Within r2SCAN, the neutral point defect Sn_Ag in AgAuSn (F-43m, No. 216) (24-atom cell) is found to have an average outward displacement of the defect's nearest neighbors of -0.028 Å and a largest displacement magnitude among host-lattice atoms of 0.087 Å.
The neutral point defect v_Sc (next to 11 Sc and 1 Ta) in Sc8Ta (I4/mmm, No. 139) (27-atom cell) was studied in r2SCAN, where its average outward displacement of the defect's nearest neighbors equals 0.006 Å and its largest displacement magnitude among host-lattice atoms equals 0.276 Å.
Neutral antisite vanadium on the Ta sublattice (site 1 of 2) in VTa4NbC6 (P-3m1, No. 164) (48-atom cell) was studied in r2SCAN, where its average outward displacement of the defect's nearest neighbors equals -0.024 Å and its largest displacement magnitude among host-lattice atoms equals 0.112 Å.
The neutral point defect v_Zn in ordered Cd0.75Zn0.25O (Cmmm, No. 65) (32-atom cell) was studied in r2SCAN, where its average outward displacement of the defect's nearest neighbors equals 0.251 Å and its largest displacement magnitude among host-lattice atoms equals 0.360 Å.
The neutral point defect v_Co in AuCoO2 (P63/mmc, No. 194) (32-atom cell) was studied in r2SCAN, where its average outward displacement of the defect's nearest neighbors equals 0.117 Å and its largest displacement magnitude among host-lattice atoms equals 0.127 Å.
Within r2SCAN, a neutral Mg-on-Si antisite (site 1 of 2) in MgSiO3 (Imm2) (30-atom cell) is found to have an average outward displacement of the defect's nearest neighbors of 0.158 Å and a largest displacement magnitude among host-lattice atoms of 0.221 Å.
A neutral Co vacancy (14-fold site) in MnCo3Ga2 (Cmmm) (24-atom cell) was studied in r2SCAN, where its average outward displacement of the defect's nearest neighbors equals -0.002 Å and its largest displacement magnitude among host-lattice atoms equals 0.040 Å.
Within r2SCAN, a neutral Te-on-Cd antisite in CdZn2STe2 (C222) (24-atom cell) is found to have an average outward displacement of the defect's nearest neighbors of 0.158 Å and a largest displacement magnitude among host-lattice atoms of 0.263 Å.